Calculated properties

| crystal | system | method | remark | result |
|---|---|---|---|---|
| rutile SnO2(110) hydroxylated to 4.7 terminal OH and 4.7 bridging OH per nm² | surface O atom (bonded to 2 Sn; accepting an H bond from N, accepting an H bond from O; 0.7 Å below the adsorbate-free surface's top heavy atom) beside the adsorbed product of the step (O)2Sn(NMe2)2* + H2O → (O)2Sn(NMe2)(OH)* + HNMe2 (earlier: Sn(NMe2)4 binds at O-H and loses NMe2 as HNMe2, then the grafted group loses NMe2 as HNMe2 to another O-H), adsorption density 0.78 nm⁻² | r2SCAN ΔSCF on r2SCAN+rVV10 geometries | its lab check passed, but had no case like this; one NMe2 had taken a further hydrogen beforehand, which the equation doesn't show; the product may have lower forms | O 1s core ionization energy (relative to the vacuum level of the surface with no adsorbate, calibrated using one experimental peak) 535.47 eV; O 1s CLS relative to the substrate component -0.54 eV; initial-state contribution to the O 1s core-level shift relative to the substrate peak -0.60 eV; final-state contribution to the O 1s core-level shift relative to the substrate peak 0.06 eV |
| hydroxylated monoclinic HfO2(-111), with 2.3 terminal OH and 2.3 bridging OH per nm² | surface O atom (bonded to Hf, and to Hf of the adsorbate; accepting an H bond from O; level with the adsorbate-free surface's top heavy atom) beside the adsorbed product of the step O-Hf(C5H5)(NMe2)2* + O → O-Hf(C5H5)(NMe2)(NMeCH2)* + OH (earlier: HfCp(NMe2)3 binds at O-H and loses NMe2 as HNMe2), coverage 0.76 per nm² | HSE06 ΔSCF on r2SCAN+rVV10 geometries | its lab check passed, but had no case like this; the product may have lower forms | O 1s core ionization energy (relative to the vacuum level of the surface with no adsorbate, calibrated using one experimental peak) 534.60 eV; O 1s CLS relative to the substrate component -0.60 eV |
| clean wz-ZnO(10-10) surface | surface O atom (bonded to H and 3 Zn; level with the adsorbate-free surface's top heavy atom) beside reacted acetic acid (split into C2H3O2 (on Zn) and H (on O)), adsorption density 0.75 nm⁻² | HSE06 ΔSCF on r2SCAN+rVV10 geometries | other products may be lower | O 1s core ionization energy (relative to the vacuum level of the surface with no adsorbate, calibrated using one experimental peak) 537.59 eV; O 1s CLS relative to the substrate component 2.22 eV |
| OH-terminated bixbyite Y2O3(111) with a bridging OH density of 3.1 nm⁻² | O atom (in ClMoO2; bonded to Mo, and to Y of the surface) of reacted MoO2Cl2 (split into ClMoO2 (on O and Y) and Cl (on Y)), adsorption density 0.52 nm⁻² | PBEsol ΔSCF on r2SCAN+rVV10 geometries | its lab check passed, but had no case like this; other products may be lower | O 1s core ionization energy (relative to the vacuum level of the surface with no adsorbate, calibrated using one experimental peak) 534.23 eV; O 1s CLS relative to the substrate component 1.08 eV |
| hydroxylated m-ZrO2(-111) slab with 4.5 bridge-bonded OH per nm² of surface | surface O atom (bonded to 2 Zr, and to Zr of the adsorbate; 0.3 Å below the adsorbate-free surface's top heavy atom) beside the adsorbed product of the step O-H* + (O)2Zr(NMe2)2* → (O)3Zr(NMe2)* + HNMe2 (earlier: Zr(NMe2)4 binds at O-H and loses NMe2 as HNMe2, then the grafted group loses NMe2 as HNMe2 to another O-H), adsorption density 0.75 nm⁻² | PBEsol ΔSCF on r2SCAN+rVV10 geometries | its lab check passed, but had no case like this; the product may have lower forms | O 1s core ionization energy (relative to the vacuum level of the surface with no adsorbate, calibrated using one experimental peak) 534.58 eV; O 1s CLS relative to the substrate component -0.24 eV |
| bare Ge(100), with buckled dimers (p(2×2)) | O atom (bonded to H and C) of intact adsorbed EtCOOH, coverage 0.78 per nm² | HSE06 ΔSCF on r2SCAN+rVV10 geometries | less sure, as electrons probably drifted into a level that the hole pulls down | O 1s core ionization energy (relative to the vacuum level of the surface with no adsorbate, calibrated using one experimental peak) 538.78 eV |
| (2×2)-O/Ru(0001) (0.25 ML, hcp hollow) | surface O atom (bonded to 2 Ru, and to C of the adsorbate; 0.4 Å above the adsorbate-free surface's top heavy atom) beside intact adsorbed CpH, adsorption density 0.99 nm⁻² | r2SCAN ΔSCF on r2SCAN+rVV10 geometries | its lab check passed, but had no case like this; a bond of the surface opens | O 1s core-level binding energy (CLBE, Fermi-level reference, aligned to one measured peak) 530.63 eV |
| α-cristobalite SiO2(101) with 4.9 Q³ silanols/nm² | O atom (in C10H10O3Sc; bonded to 2 O) of the adsorbed product of the step O-Sc(C5H5)2* + O3 → O-Sc(C5H5)(C5H5O3)* (earlier: ScCp3 binds at O-H and loses Cp as CpH), adsorption density 0.61 nm⁻² | r2SCAN ΔSCF on r2SCAN+rVV10 geometries | its lab check passed, but had no case like this; the product may have lower forms; less sure, as electrons probably drifted into a level that the hole pulls down | O 1s core ionization energy (relative to the vacuum level of the surface with no adsorbate, calibrated using one experimental peak) 539.58 eV; O 1s CLS relative to the substrate component 1.61 eV; final-state contribution to the O 1s core-level shift relative to the substrate peak -1.16 eV |
| Ir(111), with a quarter layer of O in fcc hollows (2×2) | surface O atom (bonded to H, and to Si of the adsorbate; 1.9 Å above the adsorbate-free surface's top heavy atom) beside reacted SiH3(NMe2) (split into C2H7NSi (on Ir and O), H (on Ir) and OH (with O from the slab, with no bond to the surface)), coverage 0.98 per nm² | r2SCAN ΔSCF on r2SCAN+rVV10 geometries | its lab check passed, but had no case like this; other products may be lower | O 1s core-level binding energy (CLBE, Fermi-level reference, aligned to one measured peak) 531.29 eV |
| amorphous InGaZnO4 surface with OH at an areal density of 6.9 nm⁻² | O atom (in Cl2HOSi; bonded to H and Si; donating an H bond to O) of the adsorbed product of the step O-SiCl3* + H2O → O-SiCl2(OH)* + HCl (earlier: SiCl4 binds at O-H and loses Cl as HCl), adsorption density 0.86 nm⁻² | r2SCAN ΔSCF on r2SCAN+rVV10 geometries | its lab check passed, but had no case like this; one small patch, and a learned potential made the glass; the surface is metastable, as it has a lower form; the product may have lower forms | O 1s core ionization energy (relative to the vacuum level of the surface with no adsorbate, calibrated using one experimental peak) 536.84 eV; O 1s CLS relative to the substrate component 2.30 eV; initial-state contribution to the O 1s core-level shift relative to the substrate peak 0.35 eV; final-state contribution to the O 1s core-level shift relative to the substrate peak 1.95 eV |
| clean (0001) surface of cobalt | O atom (bonded to S) of intact adsorbed MeSO3H, adsorption density 1.19 nm⁻² | PBEsol ΔSCF on r2SCAN+rVV10 geometries | its lab check passed, but had no case like this; at best metastable, as a reacted form is lower | O 1s core-level binding energy (CLBE, Fermi-level reference, aligned to one measured peak) 532.20 eV |
| TiO2(001) (anatase, hydroxylated, terminal OH at 4.7 nm⁻²) | surface O atom (bonded to Ti, and to Al of the adsorbate; 0.2 Å below the adsorbate-free surface's top heavy atom) beside the adsorbed product of the step O-H* + AlCl3 → O-AlCl2* + HCl, adsorption density 0.78 nm⁻² | HSE06 ΔSCF on r2SCAN+rVV10 geometries | its lab check passed, but had no case like this; the real surface's full reconstruction is left out; the product may have lower forms | O 1s core ionization energy (relative to the vacuum level of the surface with no adsorbate, calibrated using one experimental peak) 535.69 eV; O 1s CLS relative to the substrate component -0.07 eV |